DFT results

The (20-21) surface of MoN (P63/mmc) was studied in r²SCAN, where its E_surf equals 2.20 J/m^2.

Within GGA-PBEsol, the (100) surface of La2Zn5Al (Amm2) is found to have an E_surf of 1.20 J/m^2.

L21 PrAu2In(111) surface was studied in r²SCAN (remark: perhaps lowered by a distortion), where its E_surf equals 0.98 J/m^2.

Ga24SnGe5O48(101) surface (P2/m) was studied in r²SCAN, where its E_surf equals 0.88 J/m^2.

Within r2SCAN+U, the (1-101) surface of LaY7Cr8Te8O48 (P-1) (remark: may be polar) is found to have an E_surf of 1.31 J/m^2.

Within r²SCAN, Bi12In3TiO28(103) surface (P1) is found to have an E_surf of 0.61 J/m^2.

Within r²SCAN, AgAsO2(100) surface (C2) is found to have an E_surf of 0.36 J/m^2.

Sc2Al3(111) surface (Fdd2) was studied in r2SCAN+rVV10, where its E_surf equals 1.58 J/m^2.

Within r2SCAN+rVV10, Gd3YO6(14-50) surface (R-3) is found to have an E_surf of 1.56 J/m^2.

Within r2SCAN+rVV10, cesium silver bismuth chloride double perovskite(210) surface (Fm-3m) is found to have an E_surf of 0.31 J/m^2.

ZrNbO4F(012) surface (P222_1) was studied in r²SCAN, where its E_surf equals 0.81 J/m^2.

Within r²SCAN, ScHf3Zr2(30-31) surface (P-62m) is found to have an E_surf of 1.93 J/m^2.

Within r²SCAN, the (10-11) surface of SrAuP (P63/mmc) is found to have an E_surf of 0.81 J/m^2.

The (101) surface of Nd3N2SeBr (Pnma) was studied in r2SCAN+D4, where its E_surf equals 0.59 J/m^2.

The (110) surface of UCoNi (Imma) was studied in r²SCAN, where its E_surf equals 1.96 J/m^2.

Within r²SCAN, Rb2In4O7(10-11) surface (P-31m) is found to have an E_surf of 0.94 J/m^2.

Ti3MoAl2(01-12) surface (P-3m1) was studied in r²SCAN, where its E_surf equals 2.50 J/m^2.

The (100) surface of Mg2CdS3 (Fdd2) was studied in r²SCAN, where its E_surf equals 0.60 J/m^2.

Within r2SCAN+rVV10, the (111) surface of Y2Zn5Si (P21/m) is found to have an E_surf of 1.46 J/m^2.

Gd2Pd2Cd(100) surface (P4/mbm) was studied in r²SCAN, where its E_surf equals 1.18 J/m^2.

8H-zinc sulfide(11-22) surface (P6_3mc) was studied in r²SCAN, where its E_surf equals 0.73 J/m^2.

Within r²SCAN, the (11-20) surface of Sr3Ga2O6 (R3c) is found to have an E_surf of 1.54 J/m^2.

Within r²SCAN, C15 YNi2(311) surface (no spin) is found to have an E_surf of 1.62 J/m^2.

Within r²SCAN, D023 MnPd3(116) surface (I4/mmm) is found to have an E_surf of 1.66 J/m^2.